{"formula": "hexagonal Hf₆Zr₂Mn", "sg": "P6̄2m", "case": "neutral Hf vacancy defect (VHf) (14-fold site), 27-atom simulation cell, with respect to the elemental phases", "xc": "HSE06 hybrid DFT", "remark": "doubtful: it includes the strain energy of another functional's geometry", "E_f [eV]": 3.1}
{"formula": "cubic STO", "sg": "Pm3̄m", "xc": "MACE-MPA-0+D3(BJ) (machine-learned potential)", "compression modulus [GPa]": 180, "expt.": "bulk modulus 177 GPa (cubic perovskite, 298 K)"}